monoclinic N₂H₃I₃ (space group P2₁/m, No. 11) | mTASK | calculated widest gap near the Fermi level 1.306 eV | calculated gap between filled and empty levels 1.306 eV
monoclinic Sc₆Co₃AsP₂ (space group C2, No. 5) | vdW-DF3-opt2 | volume 16.5 Å³/atom
Sc2AsSb (space group P63/mmc), neutral As-on-Sb antisite, 32-atom cell, from the pure elements | PET-MAD-S 1.6 (machine-learned potential) | defect formation energy -0.62 eV
triclinic In₇SnAs₅Sb (space group P1, No. 1), closely spaced dopants | r²SCAN+rVV10+SOC (remark: doubtful: it includes the strain energy of another functional's geometry) | interaction energy of the pair (negative for attraction) -0.173 eV
tetragonal Y₂FeZnC (space group P4/mmm, No. 123), cobalt dopant on an iron site, 1 out of 6 | HSE06 | substitution energy -0.97 eV
monoclinic Ga₁₂Al₂CN₁₃ (space group C2, No. 5) | r2SCAN | lattice constant a 4.472 Å | lattice constant b 31.70 Å | lattice constant c 4.475 Å
tetragonal ZrFe₄Si₂ (space group P4₂/mnm, No. 136), (100) surface, 6.8 Å slab | PET-OMat-S (machine-learned potential) | surface energy 2.52 J/m2
Sr2MgAg (space group P4/mmm), (110) surface, 8.3 Å film | r2SCAN | surface energy 0.50 J/m2
SbAsO3, neutral Sb vacancy in a sheet, 30-atom cell, from the pure elements | r2SCAN | defect formation energy 4.36 eV
tetragonal Mg₃CrPt₁₂ (space group P4/mmm, No. 123) | PBEsol | lattice constant a 3.892 Å | lattice constant c 15.60 Å
monoclinic Cu₂AlBS₄ (space group C2, No. 5) | PBEsol | calculated band gap 1.82 eV
ScInAl (space group P-6m2), (11-20) surface, 13.9 Å film | HSE06 | density of states within about 0.2 eV of the Fermi level 0.378 states/eV per atom
orthorhombic BaO₃ (space group Aea2, No. 41), (010) surface, 10.7 Å slab | r2SCAN | ionization energy 4.66 eV
tetragonal ordered In₀.₂₅Ga₀.₇₅ (space group I4/mmm, No. 139) | HISS | density of states within about 0.2 eV of the Fermi level 0.317 states/eV per atom | mean Fermi velocity 17.68 10⁵ m/s
monoclinic In₃AsS₃ (space group Cm, No. 8), (010) surface, 4.0 Å slab | rMS-RPBEl (remark: doubtful) | ionization energy 5.74 eV
hexagonal Ti₂PtAgAl₂ (space group P6̄m2, No. 187), (112̄0) surface, 4.4 Å slab | HSE06 | work function 4.52 eV